DFT results

| formula | symmetry | system | theory | result | lab value |
|---|---|---|---|---|---|
| cubic LaH₂ | - | (001) plane strained biaxially by -0.5% | DFT-PBE | density of electronic states g(E) within roughly 0.2 eV on either side of the Fermi level 0.326 states/eV per atom; Fermi-surface average of v_F 4.984 10⁵ m/s; E(ε) − E(0) 0.254 meV/atom; direction-averaged in-plane stress σ_ip (positive for tension) -0.445 GPa | - |
| α-Ti | P6₃/mmc | - | revTPSS | density of electronic states g(E) within roughly 0.2 eV on either side of the Fermi level 1.019 states/eV per atom; Fermi-surface average of v_F 2.862 10⁵ m/s | - |
| trigonal Au₂PdIn | P3m1 | - | DFT (LDA) | density of electronic states g(E) within roughly 0.2 eV on either side of the Fermi level 0.352 states/eV per atom | - |
| tetragonal TaW₂ | I4/mmm | - | DFT-r2SCAN | density of electronic states g(E) within roughly 0.2 eV on either side of the Fermi level 0.384 states/eV per atom; Fermi-surface average of v_F 8.092 10⁵ m/s | - |
| cubic Pd₃Pb | Pm3̄m | - | rev-vdW-DF2 | density of electronic states g(E) within roughly 0.2 eV on either side of the Fermi level 0.339 states/eV per atom; Fermi-surface average of v_F 2.300 10⁵ m/s; polycrystalline shear modulus in the Voigt-Reuss-Hill approximation 45.82 GPa; E_VRH 123.0 GPa; elastic stiffness c11 174.9 GPa; elastic stiffness c12 108.3 GPa | - |
| tetragonal RhAgCu₂ | P4/mmm | lattice parameters set to NiAgCu₂ values | DFT-PBE | density of electronic states g(E) within roughly 0.2 eV on either side of the Fermi level 0.703 states/eV per atom; Fermi-surface average of v_F 3.872 10⁵ m/s | - |
| D022 TaAl₃ | - | (110) plane strained biaxially by -1.2% | DFT-PBEsol | density of electronic states g(E) within roughly 0.2 eV on either side of the Fermi level 0.147 states/eV per atom; ρ × λ (directional average) 53.49 10⁻¹⁶ Ω m²; E(ε) − E(0) 5.042 meV/atom; direction-averaged in-plane stress σ_ip (positive for tension) -4.449 GPa; Fermi-surface average of v_F 3.489 10⁵ m/s | - |
| A15 Mo₃Al | Pm3̄n | - | DFT-PBE | density of electronic states g(E) within roughly 0.2 eV on either side of the Fermi level 0.426 states/eV per atom | - |
| cubic LaMg | Pm3̄m | lattice parameters set to LaZn values | WC | density of electronic states g(E) within roughly 0.2 eV on either side of the Fermi level 0.847 states/eV per atom; Fermi-surface average of v_F 4.711 10⁵ m/s | - |
| tetragonal TaNbRu₂ | P4/mmm | - | DFT-PBE | density of electronic states g(E) within roughly 0.2 eV on either side of the Fermi level 0.901 states/eV per atom; Fermi-surface average of v_F 3.815 10⁵ m/s | - |
| tetragonal NbRuRhAl | P4mm | - | DFT-r2SCAN | density of electronic states g(E) within roughly 0.2 eV on either side of the Fermi level 0.600 states/eV per atom; Fermi-surface average of v_F 4.317 10⁵ m/s; Drude plasma energy ħω_p averaged over directions 4.883 eV; ω_p (basal plane) 5.068 eV; Drude plasma frequency for light polarized along c 4.488 eV; ρ × λ (directional average) 10.84 10⁻¹⁶ Ω m² | - |
| cubic Cu | Fm3̄m | - | DFT-PBEsol | density of electronic states g(E) within roughly 0.2 eV on either side of the Fermi level 0.300 states/eV per atom; Fermi-surface average of v_F 10.85 10⁵ m/s; polycrystalline shear modulus in the Voigt-Reuss-Hill approximation 60.48 GPa; E_VRH 162.4 GPa; elastic stiffness c11 212.9 GPa; elastic stiffness c12 151.2 GPa | shear modulus = 48.3 GPa (293 K, 99.9% purity), Young's modulus = 124 GPa (bulk), C11 = 168.4 GPa (single crystal, 300 K, adiabatic), C12 = 121.4 GPa (fcc) |
| tetragonal ZrAgCuAl | P4mm | lattice parameters set to TiAgCuAl values | DFT (LDA) | density of electronic states g(E) within roughly 0.2 eV on either side of the Fermi level 0.610 states/eV per atom; Fermi-surface average of v_F 4.657 10⁵ m/s | - |
| gamma TiAl | - | P = 4 GPa | DFT-r2SCAN | density of electronic states g(E) within roughly 0.2 eV on either side of the Fermi level 0.778 states/eV per atom; Fermi-surface average of v_F 4.192 10⁵ m/s | - |
| fcc Pt | - | - | DFT-PBEsol | density of electronic states g(E) within roughly 0.2 eV on either side of the Fermi level 1.776 states/eV per atom; Fermi-surface average of v_F 4.315 10⁵ m/s; polycrystalline shear modulus in the Voigt-Reuss-Hill approximation 66.72 GPa; E_VRH 185.8 GPa; elastic stiffness c11 358.2 GPa; elastic stiffness c12 253.5 GPa | shear modulus = 61 GPa (fcc), Young's modulus = 170 GPa (fcc, 293 K), C11 = 346.7 GPa (cubic, single crystal), C12 = 251 GPa (cubic, single crystal, 298 K) |
| tetragonal Ni₂B | I4/mcm | - | AM05 | density of electronic states g(E) within roughly 0.2 eV on either side of the Fermi level 0.604 states/eV per atom | - |
| hexagonal close-packed Zn | - | - | DFT-PBEsol | density of electronic states g(E) within roughly 0.2 eV on either side of the Fermi level 0.181 states/eV per atom; Fermi-surface average of v_F 14.63 10⁵ m/s | - |
| hexagonal PdTe | - | - | WC | density of electronic states g(E) within roughly 0.2 eV on either side of the Fermi level 0.500 states/eV per atom; Fermi-surface average of v_F 5.888 10⁵ m/s | - |
| B2 AuZn | Pm-3m | -0.5% uniaxial strain along [111] | WC | density of electronic states g(E) within roughly 0.2 eV on either side of the Fermi level 0.233 states/eV per atom; Fermi-surface average of v_F 15.24 10⁵ m/s; Drude plasma energy ħω_p averaged over directions 9.512 eV; ω_p (basal plane) 9.490 eV; Drude plasma frequency for light polarized along c 9.556 eV; ρ × λ (directional average) 8.086 10⁻¹⁶ Ω m² | - |
| tetragonal ZrTaB₂ | P4/mmm | - | DFT-PBE | density of electronic states g(E) within roughly 0.2 eV on either side of the Fermi level 0.323 states/eV per atom; Fermi-surface average of v_F 7.594 10⁵ m/s | - |
| rock-salt ScSe | Fm3̄m | - | DFT-r2SCAN | density of electronic states g(E) within roughly 0.2 eV on either side of the Fermi level 0.605 states/eV per atom; Fermi-surface average of v_F 6.624 10⁵ m/s; Drude plasma energy ħω_p averaged over directions 6.005 eV; ρ × λ (directional average) 9.586 10⁻¹⁶ Ω m² | - |
| fcc Sn | - | - | DFT-r2SCAN | density of electronic states g(E) within roughly 0.2 eV on either side of the Fermi level 0.507 states/eV per atom; Fermi-surface average of v_F 15.74 10⁵ m/s; Drude plasma energy ħω_p averaged over directions 11.22 eV; ρ × λ (directional average) 6.457 10⁻¹⁶ Ω m²; total energy relative to the beta-tin structure 126.6 meV/atom | - |
| α-Hf | - | P = 6 GPa | DFT (LDA) | density of electronic states g(E) within roughly 0.2 eV on either side of the Fermi level 0.791 states/eV per atom; Fermi-surface average of v_F 3.402 10⁵ m/s | - |
| ScCd | Pm-3m | on the lattice of AgCd | DFT-PBEsol | density of electronic states g(E) within roughly 0.2 eV on either side of the Fermi level 1.125 states/eV per atom; Fermi-surface average of v_F 3.074 10⁵ m/s; Drude plasma energy ħω_p averaged over directions 4.350 eV; ρ × λ (directional average) 9.959 10⁻¹⁶ Ω m² | - |